Simulation summary

With r2SCAN, of the electrons alone, at long wavelengths, we obtain for SrMg₂Sb₂ (P-3m1) an optical anisotropy Δn of 0.011 and a refractive index n of 2.912.
Calculations on La3SbO6 (Cmc21) with HSE06, of the electrons alone, at long wavelengths yield an optical anisotropy Δn of 0.036 and a refractive index n of 2.006.
With r2SCAN, of the electrons alone, at long wavelengths, we obtain for NaUO₂(BO₃) (Cm) an optical anisotropy Δn of 0.324 and a refractive index n of 1.885.
With r2SCAN, of the electrons alone, at long wavelengths, we obtain for TaOI₂ (C2/m) an optical anisotropy Δn of 0.559 and a refractive index n of 2.544.
Calculations on ZrBr₄ (P2₁/c) with r2SCAN, of the electrons alone, at long wavelengths yield an optical anisotropy Δn of 0.087 and a refractive index n of 2.126.
With r2SCAN, of the electrons alone, at long wavelengths, we obtain for SrIBr (Pbcm) an optical anisotropy Δn of 0.022 and a refractive index n of 1.903.
Calculations on LaICl₂ (P2₁/m) with r2SCAN, of the electrons alone yield an optical anisotropy Δn of 0.133 and a refractive index n of 2.074.
With r2SCAN, of the electrons alone, at long wavelengths, we obtain for Li2Si5O11 (Aem2) an optical anisotropy Δn of 0.011 and a refractive index n of 1.535.